DFT results

## Mo(110) slab with a p(2×1) array of O adatoms in threefold-coordinated hollows (½ monolayer), surface Mo atom (bonded to H, O and 10 Mo; 1.2 Å below the adsorbate-free surface's top heavy atom) beside reacted BuSH (split into C4H9S (on Mo) and H (on Mo)), surface concentration Γ = 0.89 nm⁻²
PBEsol ΔSCF on r2SCAN+rVV10 geometries results
remark: its lab check passed, but had no case like this; other products may be lower
core-level Mo 3d5/2 binding energy (from the Fermi level, calibrated to one measured line): 228.02 eV
core-level Mo 3d5/2 binding-energy shift (relative to the substrate's own line): 0.12 eV